With r2SCAN+rVV10, we obtain for KGaAl$_2$I$_8$ (P$\bar{3}$, #147) a potassium electric field gradient (V$_{zz}$) of 0.046 ×10²¹ V/m², an asymmetry parameter η of the K EFG tensor of 0.00, a magnitude of C$_Q$(K) of 0.068 MHz, a frequency of the uppermost K NQR line of 0.034 MHz, a gallium electric field gradient (V$_{zz}$) of -0.52 ×10²¹ V/m² and an asymmetry parameter η of the Ga EFG tensor of 0.00.
With r2SCAN, we obtain for Cu$_2$Ag$_8$In (C2/m, #12) a per-atom electron population of the occupied Cu(3d) states of 9.8, a band center ε_3d − E$_F$ of occupied Cu states of -2.42 eV, a per-atom electron population of the occupied Ag(4d) states of 9.8, a band center ε_4d − E$_F$ of occupied Ag states of -5.00 eV, a per-atom electron population of the occupied In(5s) states of 1.4 and a band center ε_5s − E$_F$ of occupied In states of -5.93 eV.